First-principles data

Mg9Sr10Si10 (P-4) by r2SCAN → bulk modulus B 44 GPa